First-principles data

rev-vdW-DF2 predicts that the band of the Si-O stretch of OH bonded to Si (the higher in wavenumber of 2 such; one mode per cell) at the reacting site after the step O-H* + HfCp(NMe2)3 → O-Hf(C5H5)(NMe2)2* + HNMe2 on OH-terminated α-cristobalite SiO₂(101) with 4.9 single Si-OH groups per nm² (slab model with a cell area of 1.6 nm²) (remark: not checked against measurements; the product may have lower forms) has an infrared band strength per cell for out-of-plane polarisation of 64 km/mol.